Computed values

* Ta3W5 (Im-3m): r2SCAN+rVV10 density of states within about 0.2 eV of the Fermi level 0.491 states/eV per atom
* CuAu-ordered CuGaTe<sub>2</sub>: B3PW91 volume 27.8 Å³/atom
* ScIn<sub>3</sub>AlN<sub>5</sub> (#160): r2SCAN+D3(BJ) calculated band gap 0.85 eV
* Ca<sub>2</sub>RhPt<sub>3</sub> (#166), +6.75% shear, axes [1-100] and [0001]: MS-B86bl density of states within about 0.2 eV of the Fermi level 0.431 states/eV per atom, energy relative to the unstrained cell 18.30 meV/atom, shear stress 4.722 GPa